amorphous Ga-Zn mixed oxide with a molar Ga-to-Zn ratio of 2:1, O atom (bonded to 1 Ga and 3 Zn; 3.76 Å from the defect) at interstitial H (charge +1; as a hydroxyl; nearest metals Ga at 2.3 Å, Zn at 2.6 Å, Zn at 2.6 Å, Ga at 3.1 Å and Zn at 3.1 Å)
functional: HSE06 on r²SCAN geometries
remark: such values missed their lab check; a learned potential made the glass
NQCC C_Q for ¹⁷O: 4.03 MHz

a Si dangling bond (backed by two Si and one O) near the interface of SiO2 on Si(001), 1.2 Å into the Si from interface 1, total charge 0, reaction: Si-H + HCl → Si-Cl + H2
functional: HISS
remark: one path at one site in one model; not checked against measurements
reverse barrier: 2.36 eV

wurtzite zinc monoxide, Zn-site Ru, charge +2
functional: r²SCAN + T-matrix
remark: not checked against measurements; the defect's scattering is probably a little low; a charged defect's resonance can depend on the cell's size
f_res,min from the phonon scattering phase shifts, sharp or broad resonance: 1.7 THz

bare amorphous Al2O3, surface Al atom (bonded to 5 O; 2.5 Å below the adsorbate-free surface's top heavy atom) beside intact adsorbed RuCp2, coverage 0.90 per nm²
functional: r²SCAN on r²SCAN+rVV10 geometries
remark: one small patch, and a learned potential made the glass; a bond of the surface opens
Bader charge on Al in the ground state: 2.50 e
net Bader charge of the core-ionized aluminum atom, core-hole charge included: 2.95 e

bond scission of adsorbed CH3C(CH)(CH3)NH2 that gives CH3C(C)(CH3)NH2* and H* on tungsten (110)
functional: RPBE//rev-vdW-DF2
remark: not checked against measurements
ΔEr (each adsorbed species calculated separately): -0.77 eV

diamond(111), with one H on each top C atom, after replacing 1.1 H per nm² by Cl, 0.88 nm² cell
functional: HSE06//r²SCAN+rVV10
remark: r2SCAN+rVV10 missed its lab check on level shifts
HOMO level of the slab's upper half relative to vacuum: -4.71 eV
conduction band minimum of the slab's upper half relative to vacuum: -0.72 eV

gas-phase reaction between TaI5 and GeH3 yielding TaI4 and GeH3I by abstraction
functional: PBE0-D3(BJ)//ωB97X-D3(BJ)
remark: the same calculation in ωB97M-V missed its lab check on transition metals' reaction enthalpies; strong spin-orbit coupling is left out
enthalpy change of the reaction at 298 K: -102.7 kJ/mol

vitreous GeSe, reaction Ge-Se + NH3 → Ge-NH2 + H-Se of one molecule with one Ge-Se bond, mean over 3 typical bonds
functional: PBE0-D3(BJ) on r²SCAN+rVV10 geometries
remark: barely checked against measurements; a learned potential made the glass; probably about 0.2 eV too low, to judge by coupled cluster on molecules; many such bonds gave no path; at some sites the attacked bond doesn't fully break; a higher saddle may lie on the way; at some sites a higher saddle may lie on the way
reaction barrier measured from the free molecule and the empty glass: 1.69 eV

clean Ir(111), band of the antisymmetric C-H stretch of CH3 bonded to N (the highest in wavenumber of 3 such; 2 modes per cell) at the reacting site after the step Ti(NMe2)4 → Ti(NMe2)3* + NMe2*, 1.0 nm² cell
functional: PBEsol
remark: such values missed their lab check in r2SCAN+rVV10; the product may have lower forms
intensity-weighted centroid of the harmonic frequencies: 3039 cm^-1

perovskite BaTiO3 with 3 La for Ba and 3 Al for Ti in 8 formula units, one quasi-random cell, stress-free, space group Cm, pseudocubic axes a ≤ b ≤ c
functional: PBEsol
remark: not checked against measurements; the cell is polar, so this may be a frozen ferroelectric's response; includes local shifts around the defects
point-charge polarization with formal ionic charges: 3.2 μC/cm2

amorphous In-Ga mixed oxide with a molar In-to-Ga ratio of 3:1, In atom (bonded to 6 O at 2.11 to 2.29 Å) (the higher in coupling of 2 such), defect-free, quenched sample 5
functional: r²SCAN with semicore states
remark: such values missed their lab check, which had only other elements; a learned potential made the glass; the sign means little, as η is near 1
nuclear quadrupole interaction constant C_Q(¹¹⁵In): 171 MHz

IrAl (Pm-3m), Cu diffusion by exchange with a vacancy, on Al's site, paired with a vacancy of Al
functional: r2SCAN
net Bader charge of the Cu atom in the transition state: 0.29 e
local magnetic moment on Cu in the transition state: 0 Bohr magnetons
saddle-point relaxation volume: -1.0 Å3
shortest Cu-Ir interatomic distance at the saddle point: 2.60 Å
shortest Cu-Al interatomic distance at the saddle point: 2.93 Å

the reaction CH3CH2OH* → CH3CH2O* + H* on Rh(111) precovered with 1.3 hfac per nm², 1.57 nm² cell, hfac: hexafluoroacetylacetonate
functional: rev-vdW-DF2
length of the breaking O-H bond in the transition state: 1.57 Å
imaginary frequency of the transition state (magnitude, rigid slab): 708 cm^-1
transition-state net Bader charge of the adsorbate: -0.16 e
zero-point vibrational energy correction to the forward reaction barrier: -0.26 eV

HF-modified GaN(0001) (3.8 HF adsorbed per nm², top Ga initially 75% OH-capped and 25% H2O-capped), removal of one surface atom as GaF3(g), 1.05 nm² cell
functional: RPBE//r²SCAN+rVV10
remark: not checked against measurements; a rebuilt layer, which a real surface needn't reach; an upper bound; the polar slab has an unscreened field; the starting surface has a lower form
E_removal (easiest site found, any ligands from the surface): 2.23 eV

cubic BN (F-43m) with Ge at 6.25% of the N positions and a dopant density of 5.3 × 10²¹ /cm³, periodic array of neutral dopants, at the undoped r2SCAN lattice, site symmetry -43m, no spin-orbit coupling
functional: TASK on r²SCAN geometries
remark: not checked against measurements; another form is close in energy, and other methods may prefer it; its carriers are neither clearly free nor bound; the valence band edge is ill-defined
shift of the lowest majority-spin VBM-derived level upon doping: -0.786 eV
majority-spin VB edge spectral weight in the lowest split component: 59 %
change in energy with doping of the next-to-lowest level split from the top of the valence band, for majority spin: 2.214 eV
majority-spin spectral weight of the second-lowest level of the split valence band edge: 34 %

Si–N bond cleavage in the silicon nitride cluster model Si(NH2)(OH)2-NH2 by F⁻ with NH4⁺ in aqueous solution, 3 further explicit waters, etchant at 1 mol/L, its parts already together, associative path
functional: ωB97M-V/SMD//B3LYP-D4
remark: this method missed its lab check; the change with temperature is unreliable; ωB97M-V's Si-N barriers are far below those from measured etch rates
ΔG‡ at 80 °C (maximum rise in G from the reactants or any prior minimum): 51.7 kJ/mol
log10 of the per-bond transition state theory rate in s⁻¹ at 80 °C with 1 M preformed etchant complex: 5.2

one Ta adatom at the A step of Hf(0001), the step with a square microfacet
functional: transition-state theory on r²SCAN+rVV10 with PBEsol's prefactor
remark: this method missed its lab check on barriers; functionals disagree on its spin; the slab's magnetism may be an artefact
per-path rate constant for interlayer hopping down the step at 25 °C: 2.1e-23 s⁻¹
per-path rate constant for interlayer hopping down the step at 100 °C: 2e-16 s⁻¹
per-path rate constant for interlayer hopping down the step at 250 °C: 1.9e-08 s⁻¹
per-path rate constant for interlayer hopping down the step at 400 °C: 0.00048 s⁻¹

GaSb (gallium(III) antimonide) (F-43m), H_i at the Sb-terminated core of the 90° Shockley partial, Burgers vector 1/6⟨112⟩, line along ⟨110⟩, glide plane (111), core structure: glide set, with the double-period reconstruction, one defect per 17.3 Å of line
functional: HSE06 on r²SCAN geometries
remark: not checked against measurements; an electronic state is unsure
thermodynamically stable defect charge state at the core, midgap Fermi level: -1 e
most stable charge state in the bulk with the Fermi level at mid-gap: 1 e
(+1/-1) transition level above the bulk valence band maximum for the defect in bulk material: 0.49 eV

α-cristobalite SiO2(101) with 4.9 single silanols per nm², band of the C-H stretch of CH2 bonded to C and N (the higher in wavenumber of 2 such; 7 modes per cell) at the reacting site after the step O-H* + Hf(NEt2)4 → O-Hf(NEt2)3* + HNEt2, 1.6 nm² cell
functional: PBEsol
remark: not checked against measurements; the product may have lower forms; rough, from few k-points
IR intensity per cell summed over both in-plane directions: 250 km/mol

adsorbed I atom on IrSi(011) (setting b < a < c) with Si termination and a precoverage of 2.5 CH2CHCH2 per nm², 1.57 nm² cell
functional: RPBE//rev-vdW-DF2
remark: the same calculation in rev-vdW-DF2 missed its lab check on clean surfaces
adsorbate binding energy (negative = attractive): -1.60 eV
shift in adsorption energy vs. the clean surface (positive if weaker): 0.54 eV

amorphous In-Ga-Zn oxide (In:Ga:Zn = 2:1:1), O atom (bonded to 1 Ga and 3 Zn; 2.90 Å from the defect) at an O vacancy holding one H (charge -1; as H on metal; the missing O was bonded to 1 In, 1 Ga and 1 Zn; nearest metals Zn at 1.5 Å, Ga at 1.8 Å, In at 2.0 Å, Ga at 2.7 Å and Zn at 3.5 Å)
functional: r2SCAN
remark: not checked against measurements; a learned potential made the glass; the structure isn't a minimum in HSE06; it may ionize in a larger cell; metals trap two of the electrons, and in HSE06 such forms are almost never as stable as charge +1; without the cell's charged background, about 0.2 eV higher per unit of positive charge; with the core hole its sign may differ
initial-state O 1s core-level binding energy shift relative to the O average in the defect-free film: 0.31 eV
initial-state contribution to the O 1s binding energy shift, referenced to the same atom with no defect present: -0.18 eV

dissociative electron capture by gaseous TeCl(NiPr2) to form the TeCl⁻ anion and neutral NiPr2
functional: PBE0-D3(BJ)//ωB97X-D3(BJ)
remark: not checked against measurements
0 K thermochemical threshold energy: -0.31 eV

4-atom Nb cluster on clean beta-phase Si3N4(0001), lowest form found, unreacted with the surface
functional: HSE06+D3(BJ)//r²SCAN+rVV10
remark: the same calculation in r2SCAN+rVV10 missed its lab check; an atom lies within the surface; rests on an intact structure that is metastable against reacting with the surface; the surface is metastable, as it has a lower form
binding energy per atom relative to isolated adatoms (positive = bound): -0.10 eV

third stable intermediate on the aqueous NH3 pathway for Si-N bond breaking in Si(NH2)3-NH2 as a cluster model of silicon nitride, 3 further explicit waters, etchant at 1 mol/L, associative path; at this point: adduct
functional: ωB97M-V/SMD//B3LYP-D4
Wiberg bond order (WBO) of the silicon–nitrogen bond to the leaving group: 0.32
intrinsic atomic orbital partial charge on the central silicon atom: 1.68 e
IAO atomic charge on the departing N atom: -0.77 e

vitreous GeO2, reaction Ge-O + HBr → Ge-Br + H-O of one molecule with one Ge-O bond, at one 1.74 Å bond picked as typical, with the attacked Ge bonded to 4 O, and the leaving O to 2 Ge at an angle of 127° to the bond
functional: r²SCAN on r²SCAN+rVV10 geometries
remark: the same calculation in r2SCAN+rVV10 missed its lab check on reaction energies; a learned potential made the glass; the attacked bond doesn't fully break
ΔrE relative to the infinitely separated molecule and glass, negative if exoergic: 0.60 eV

amorphous In2O3, H on metal at interstitial H (charge -1)
functional: r2SCAN
remark: such values missed their lab check, which had only other elements; a learned potential made the glass; some sites aren't minima in HSE06; some sites include a lasting rearrangement of the glass; most sites probably have a lower form
site-averaged ²H NMR quadrupolar coupling magnitude C_Q (28 sites): 0.049 MHz
²H quadrupole coupling e²qQ/h (C_Q), smallest magnitude among 28 sites: 0.019 MHz
²H quadrupole coupling e²qQ/h (C_Q), largest magnitude among 28 sites: 0.084 MHz
standard deviation (1σ) of the magnitude of the ²H quadrupolar coupling constant C_Q over 28 sites: 0.017 MHz
mean ²H abs(C_Q), 3 sites bonded to 1 In: 0.045 MHz
mean ²H abs(C_Q), 22 sites bonded to 2 In: 0.052 MHz

O at an interstitial site near the interface between (0001)-oriented 4H-SiC and its Al2O3 overlayer, 5.0 Å into the 4H-SiC from interface 2, the C face, (000-1), of 4H-SiC against Al2O3, bonded to 1 C + 2 Si at charge +2, bonded to 3 Si at charge -2
functional: HISS
remark: one site in one model; shallow levels aren't counted; involves a charge that breaks a bond of the interface's own
thermodynamically stable charge state with EF at the 4H-SiC valence band maximum: 1 e
lowest-formation-energy charge state at the 4H-SiC conduction band minimum: -2 e

reaction SiH2I2* → SiH2I* + I* on Si-terminated PtSi(011) (axes b < a < c) precovered with 6.3 I per nm², 1.58 nm² cell
functional: harmonic transition-state theory on RPBE//rev-vdW-DF2
remark: the surface itself rearranges; the barrier may be too high, as the path starts above the reactants' lowest state; the layer rearranges into a higher form than its reference, and a lower one may exist
base-10 logarithm of the per-site reverse rate constant in s⁻¹ at 300 °C and unit coverages: 8.8

amorphous oxide with a metal composition of In:Ga:Zn = 5:1:6, In atom (neighbours O at 2.04, 2.14, 2.15 and 2.23 Å; H at 1.81 Å; nearest metal Zn at 3.10 Å; 1.81 Å from the defect) at an O vacancy holding one H (charge -1; as H on metal; the missing O was bonded to 3 In and 1 Ga; nearest metals In at 2.2 Å, In at 2.6 Å, Ga at 2.7 Å, In at 2.8 Å and In at 3.3 Å)
functional: HSE06 on r²SCAN geometries
remark: such values missed their lab check, which had only other elements; a learned potential made the glass; it may ionize in a larger cell; metals trap two of the electrons, and in HSE06 such forms are almost never as stable as charge +1
nuclear quadrupole interaction constant C_Q(¹¹⁵In): 323 MHz
quadrupole asymmetry parameter η: 0.71

zirconium at the (20-21)[1-210] symmetric tilt grain boundary in hcp ruthenium, one solute atom per 0.72 nm²
functional: r2SCAN
remark: this method missed its lab check
solute binding energy at the most stable site relative to a substitutional site in bulk Ru, negative if bound: -0.99 eV

amorphous oxide with a metal composition of In:Ga:Zn = 2:1:3, O atom (bonded to 1 In, 1 Ga and 2 Zn; 3.23 Å from the defect) at interstitial H (charge -1; as a hydroxyl; nearest metals Zn at 2.4 Å, Ga at 2.5 Å, Ga at 2.5 Å, Ga at 2.6 Å and Zn at 3.3 Å)
functional: HSE06 on r²SCAN geometries
remark: such values missed their lab check; a learned potential made the glass; metals trap two of the electrons, and in HSE06 such forms are almost never as stable as charge +1; includes a lasting rearrangement of the glass
NQCC C_Q for ¹⁷O: -3.89 MHz

oxidative addition reaction RhCl3 + CH3CH2I → Rh(C2H5)Cl3I in the gas phase
functional: r²SCAN-D4//ωB97X-D3(BJ)
remark: the same calculation in ωB97M-V missed its lab check on transition metals' reaction enthalpies; a ground state's spin is unsure; a species has a lower, rearranged form
enthalpy change of the reaction at 298 K: -84.9 kJ/mol